Within r²SCAN+rVV10 with HSE06 band edges, P63mc CdBr2(0001) on Fd-3m Si(110), fit 3 is found to have a VBM of CdBr2 relative to Si of -2.54 eV and a CBM of CdBr2 relative to Si of 0.229 eV.
Within r²SCAN+rVV10 with HSE06 band edges, a rhombohedral SrCN2 (01-12)/spinel MgSc2S4 (110) heterostructure is found to have a VBM of SrCN2 relative to MgSc2S4 of 0.502 eV and a CBM of SrCN2 relative to MgSc2S4 of 2.30 eV.
Fddd Sc2Te3(001) on Ama2 Sr2SnS4(100), fit 2 was studied in r²SCAN+rVV10 with HSE06 band edges, where its VBM of Sc2Te3 relative to Sr2SnS4 equals 2.00 eV and its CBM of Sc2Te3 relative to Sr2SnS4 equals -1.26 eV.
a trigonal Ag2BaS2 (0001)/cubic InP (111)A heterostructure, lattice match 2 was studied in r²SCAN+rVV10 with HSE06 band edges, where its VBM of Ag2BaS2 relative to InP equals -0.472 eV and its CBM of Ag2BaS2 relative to InP equals 0.133 eV.
P63/mmc BN(0001) on P63/mmc K3As(0001) was studied in r²SCAN+rVV10 with HSE06 band edges, where its VBM of BN relative to K3As equals -4.30 eV and its CBM of BN relative to K3As equals 0.492 eV.
a cubic GaN (110)/orthorhombic Ag2SO4 (011) heterostructure was studied in r²SCAN+rVV10 with HSE06 band edges, where its VBM of GaN relative to Ag2SO4 equals 1.04 eV and its CBM of GaN relative to Ag2SO4 equals 0.878 eV.
Within r²SCAN+rVV10 with HSE06 band edges, an orthorhombic La3TaO7 (110)/rhombohedral Bi2GeTe4 (0001) heterostructure is found to have a VBM of La3TaO7 relative to Bi2GeTe4 of -0.856 eV and a CBM of La3TaO7 relative to Bi2GeTe4 of 3.73 eV.
a tetragonal GeO2 (110)/cubic GaSb (110) heterostructure was studied in r²SCAN+rVV10 with HSE06 band edges, where its VBM of GeO2 relative to GaSb equals -3.67 eV and its CBM of GeO2 relative to GaSb equals -0.537 eV.